Simulation summary

DFT-r2SCAN run on Al1 F5 Mg1 in #15 finished: electron effective mass along c = 0.54 mₑ, effective mass of electrons along the crystallographic b axis = 0.54 mₑ, m_e* (⊥ bc) = 0.58 mₑ
DFT-r2SCAN run on SrPaO2N in I4/mcm finished: m_e* (∥ ab) = 5.0 mₑ, electron effective mass along c = 14 mₑ